Crystal; Symmetry; Case; experiment; Theory; Remark; Result
As2MnRuSr; P4/nmm, no. 129; -; -; r2SCAN meta-GGA; -; formation energy -0.8 eV per atom
CsFeMgS2Se; Cmcm, no. 63; -; -; r2SCAN+rVV10; -; formation energy -1.2 eV per atom
LuZrNS2; P4/nmm; -; -; HSE06 hybrid DFT; -; volume 19 Å³ per atom
Br7Cs3V2; Cmmm, no. 65; -; -; r2SCAN+U; -; formation energy -1.6 eV per atom
BaNiO5Pr2; Immm, no. 71; -; -; r2SCAN meta-GGA; 4f moments left out; "largest atomic moment 1.55 μB; magnetisation 0.00 T; lead of parallel spins over the best other order -79 meV per magnetic atom"
CaAl2Se4; R-3m; -; -; r2SCAN+rVV10; -; magnetic moment 0.0 μB per atom
B2O3-I; -; -; -; HSE06 hybrid DFT; -; magnetic moment 0.0 μB per atom
Ag2CsNaTe2; P-6m2, no. 187; -; -; r2SCAN+rVV10; -; volume 31 Å³ per atom
NaPdSe; Pbam, no. 55; -; -; r2SCAN meta-GGA; -; magnetic moment 0.0 μB per atom
CoF3O2Rb4; P21, no. 4; -; -; r2SCAN meta-GGA; -; volume 21 Å³ per atom
Mo2NiP2Ru; P-62m, no. 189; -; -; r2SCAN meta-GGA; -; spin polarisation of the current, negative for the minority spin 0.0 %
O5Sm2; P4/mbm, no. 127; -; -; r2SCAN meta-GGA; 4f moments left out; magnetic moment 0.0 μB per atom
F6KNaTh; P-3, no. 147; -; -; r2SCAN+rVV10; -; bulk modulus 49 GPa
Rb2MgFeF6; I4/mmm; -; -; r2SCAN meta-GGA; -; calculated least direct gap 1.37 eV
Ni2P3Sb; Pc, no. 7; -; -; r2SCAN meta-GGA; -; calculated band gap 0.5 eV
Ga3Ni2PtZr3; P-62m, no. 189; -; -; r2SCAN meta-GGA; -; formation energy -0.8 eV per atom
GeMn2O6; P21, no. 4; -; -; r2SCAN meta-GGA; -; "spin polarisation of a current along its best direction 0.0 %; largest altermagnetic splitting 0.00 eV; mean altermagnetic splitting 0.000 eV; lead of the best altermagnetic order over the best other -3.7 meV per magnetic atom"
NbTcO4; C2/m; -; -; r2SCAN meta-GGA; -; "largest atomic moment 1.08 μB; magnetisation 0.00 T; size of the spin polarisation at Fermi level 0.0 %; lead of parallel spins over the best other order -27 meV per magnetic atom"
Pb2Bi2Se5; P-3m1; -; -; r2SCAN+rVV10; -; volume 29 Å³ per atom
LiNiO4P; Cmcm, no. 63; -; -; r2SCAN meta-GGA; -; magnetic moment 0.0 μB per atom
BaSr4O5; C2/m; -; -; HSEsol; -; volume 17 Å³ per atom
Fe2O5Ti; C2/c, no. 15; -; density = 4.81 g/cm³ (monoclinic, V3O5 type, single crystal, directly measured density, not X-ray); PBE+U; -; density 4.62 g/cm³
LiClO4·H2O; P1, no. 1; -; LiClO4(H2O)1 (phase not stated): formation enthalpy = -166.6 kcal/mol (298 K); r2SCAN meta-GGA; -; formation energy -0.8 eV per atom
Ruddlesden-Popper Sr2TiO4; I4/mmm; element: Ti; -; PBEsol+U+V (U and V by linear response); -; largest moment of an atom by PBEsol+U+V 0.00 μB
In2PtYb; Cmcm, no. 63; -; -; r2SCAN meta-GGA; -; formation energy -0.8 eV per atom
CuInP2Se6; P31c, no. 159; -; -; r2SCAN meta-GGA; -; volume 25 Å³ per atom
Co3GeSi2; Pnma, no. 62; -; -; r2SCAN meta-GGA; -; "largest atomic moment 0.82 μB; magnetisation 0.00 T; size of the spin polarisation at Fermi level 0.0 %; lead of parallel spins over the best other order -34 meV per magnetic atom"
Li2Ca3; I4/mmm; -; -; r2SCAN meta-GGA; -; volume 35 Å³ per atom
Na2O4Ru; Fd-3m, no. 227; -; -; r2SCAN meta-GGA; -; magnetic moment 0.0 μB per atom
Au4IrZn5; Amm2, no. 38; -; -; r2SCAN meta-GGA; -; "shear modulus 24 GPa; Young's modulus 68 GPa"
CoMnNa2O4; P2/m, no. 10; -; -; r2SCAN meta-GGA; -; volume 10 Å³ per atom
As2BaMn; P21/m, no. 11; -; -; r2SCAN meta-GGA; -; volume 26 Å³ per atom